Simulation summary

4H-SiC (P63mc), Mg on C's site, 4H polytype, quasi-cubic (k) C site, charge +2, 2 unpaired electrons, Mg relaxed off the site, no free-carrier scattering, averaged over directions / HSE06 (partly with r²SCAN force constants) + T-matrix and Boltzmann transport (remark: the same calculation in r2SCAN missed its lab check on dopants that give free carriers; the defect's scattering is probably a little low; leaves out scattering by the defect's spin or reorientation; may not be converged in the phonon mesh; rough, as it's largely extrapolated to long waves; from a small supercell, whose images affect the defect strongly) / lattice thermal conductivity at 300 K for a defect concentration of 1 × 10²¹ cm⁻³: 61.5 W/m·K